Computed values

| Crystal | Symmetry | Functional | Remark | ΔEf [eV atom⁻¹] |
|---|---|---|---|---|
| rhombohedral InAlPAs | R3m, No. 160 | PBEsol | - | -0.33 |
| hexagonal AgV4GaC2 | P-6m2, No. 187 | HSE06 | - | -0.48 |
| Pt4S2Se5Te | P3m1 | LDA | doubtful: it includes the strain energy of another functional's geometry | -0.41 |
| trigonal K2GeSnBi2 | P3m1, No. 156 | r2SCAN | - | -0.29 |